MoF5 (space group C2/c) by r2SCAN+U+rVV10 → TCW 5.2 K
RbGdSe2 (space group R-3m) by r2SCAN+rVV10 → TCW -11 K
CrTiNbO6 (space group P42nm) by r2SCAN+U → TCW -18 K
CuMg6CoO8 (space group P4/mmm) by r2SCAN meta-GGA → TCW -181 K
SrCoHf2N4 (space group Cmcm) by r2SCAN meta-GGA → TCW -363 K
Fe2O(CO3)2 (space group C2/c) by r2SCAN+U+rVV10 → TCW -781 K
RaCrP2O7 (space group P-1) by r2SCAN+U → TCW -3.5 K
Hg2RuBr8 (space group P-1) by r2SCAN+rVV10 → TCW 22 K